Within WC, LiAlI$_4$ (I-4, no. 82) ((100) in-plane biaxial strain of -1.5%) is found to have a volume of 39.3 Å³/atom.
Within PET-OMat-S (machine-learned potential), SrGeS$_2$ (Pm, no. 6) (remark: without LO-TO splitting) is found to have a top optical phonon of 327 cm-1.
V$_4$Te$_7$Se (P3m1, no. 156) was studied in HSEsol (remark: doubtful: the cells may differ in a second way, such as a distortion that only some of them made, so their differences needn't come from the stated change), where its density of states within about 0.4 eV of the Fermi level equals 0.293 states/eV per atom.
Within PBEsol, SrSiF$_6$ (Fm-3m, no. 225) (using the SrTiF$_6$ cell parameters) is found to have a static permittivity of 6.7.
V3Cu (Pm-3n) was studied in r²SCAN, where its net moment equals 0.36 μB/atom.
LaScO$_2$ (R-3m, no. 166) (under 12 GPa) was studied in HSE06, where its volume equals 17.7 Å³/atom.
MgCu$_2$GeSe$_4$ (I-42m, no. 121) (+1.5% [001] uniaxial strain) was studied in r²SCAN, where its volume equals 22.7 Å³/atom.
Within r²SCAN, Mg2Zn3S5 (R3m) (+2.25% shear strain between [1-100] and [11-20]) is found to have an energy relative to the unstrained cell of 0.934 meV/atom and a shear stress of 0.640 GPa.
Pd$_9$InSb$_2$ (P-3m1, no. 164) was studied in PBEsol, where its volume equals 15.7 Å³/atom.
Within HSE06, Co$_2$HfSi$_2$ (I4/mmm, no. 139) ((110) in-plane biaxial strain of -2%) is found to have a lowest optical phonon at the zone centre (negative if imaginary) of 141.6 cm⁻¹.
Within PBEsol, Ba$_2$CoAuN (P4/mmm, no. 123) is found to have a density of states within about 0.2 eV of the Fermi level of 0.455 states/eV per atom, a shear modulus (Hill average) of 31.88 GPa, a Young's modulus (Hill average) of 82.92 GPa, an elastic constant C11 of 115.5 GPa, an elastic constant C12 of 32.10 GPa and an elastic constant C13 of 27.17 GPa.
Within PET-OMAD-S (machine-learned potential), HgPbSn2S3Se (Pm) is found to have a bulk modulus of 52 GPa.